Simulation summary

## surface reaction RuH2(PF3)4* + H* ⟶ RuH(PF3)4* + H2* on the Ru(0001) slab
harmonic transition-state theory on RPBE//rev-vdW-DF2 results
remark: a bond is so stretched that an adsorbate may be little more than its pieces; only an estimate, as no saddle converged
base-10 logarithm of the per-site reverse rate constant in s⁻¹ at 300 °C and unit coverages: 6.2

## SiH3CH3(a) → SiH2CH3(a) + H(a) on Si-terminated t-MoSi2(112) predosed to a coverage of 14.5 F atoms/nm², A = 1.24 nm²
harmonic transition-state theory on RPBE//rev-vdW-DF2 results
remark: the surface itself rearranges; the layer has a lower arrangement that the search missed; the layer rearranges into a higher form than its reference, and a lower one may exist; may include a further rebuilding of the surface
base-10 logarithm of the per-site reverse rate constant in s⁻¹ at 300 °C and unit coverages: 7.3

## the reaction SiH4* → SiH3* + H* on Mo(110) precovered with 8.9 Cl per nm², 1.12 nm² cell
harmonic transition-state theory on r²SCAN+rVV10//rev-vdW-DF2 results
remark: the same calculation in rev-vdW-DF2 missed its lab check on clean surfaces' barriers; the layer rearranges into a higher form than its reference, and a lower one may exist; the barrier may be far too high, as the top wasn't joined to the reactant; getting through the layer probably has a higher barrier; no saddle, as the path falls straight to the products
base-10 logarithm of the per-site reverse rate constant in s⁻¹ at 300 °C and unit coverages: 10.4
log₁₀ of the reaction probability per gas-surface collision at 300 °C, without blocking by the layer: -3.4

## SiFI3(a) → SiFI2(a) + I(a) on the Si-terminated (111) face of CoSi2
harmonic transition-state theory on RPBE//rev-vdW-DF2 results
base-10 logarithm of the per-site reverse rate constant in s⁻¹ at 300 °C and unit coverages: -1.1
log10 of the reactive sticking coefficient at 300 °C: -12.3

## splitting of surface-bound SiH2I into surface-bound SiH2 and one iodine adatom on the silicon/titanium-terminated (131) face of C54 TiSi2 (a-axis shortest, c-axis longest)
harmonic transition-state theory on optB88-vdW//rev-vdW-DF2 results
remark: the same calculation in rev-vdW-DF2 missed its lab check on barriers; no saddle was found on the path
base-10 logarithm of the per-site reverse rate constant in s⁻¹ at 300 °C and unit coverages: 7.1

## reaction Al(CH3CH(CH2)CH3)2(acac)* → Al(CH3CH(CH2)CH3)2* + acac* on Al-terminated θ-CuAl2(001), acac: acetylacetonate
harmonic transition-state theory on rev-vdW-DF2 results
remark: this method missed its lab check on barriers; the surface itself rearranges; DFT didn't follow the whole path
base-10 logarithm of the per-site reverse rate constant in s⁻¹ at 300 °C and unit coverages: 1.9

## bond scission of adsorbed SiH2Cl that gives SiH2* and Cl* on rhodium (211)
harmonic transition-state theory on RPBE//rev-vdW-DF2 results
base-10 logarithm of the per-site reverse rate constant in s⁻¹ at 300 °C and unit coverages: 7.4

## surface reaction IrCl3* + Zn* ⟶ IrCl2* + ZnCl* on the Ir(111) slab
harmonic transition-state theory on r²SCAN+rVV10//rev-vdW-DF2 results
remark: the same calculation in rev-vdW-DF2 missed its lab check on barriers; a bond is so stretched that an adsorbate may be little more than its pieces; the saddle is only one stage's, and another may be higher; DFT didn't follow the whole path
base-10 logarithm of the per-site reverse rate constant in s⁻¹ at 300 °C and unit coverages: 5.3